Calculated properties

At the r2SCAN+rVV10//rev-vdW-DF2 level, the reaction C2* → 2 C* on Mo(110) precovered with 10.7 O per nm² (1.12 nm² cell) (remark: the same calculation in rev-vdW-DF2 missed its lab check on clean surfaces' barriers; the layer has a lower arrangement that the search missed; the layer rearranges into a higher form than its reference, and a lower one may exist) shows a reverse activation barrier from the separately adsorbed products of 2.44 eV and an energy of the transition state less that on the clean surface, both relative to the gas of 1.04 eV.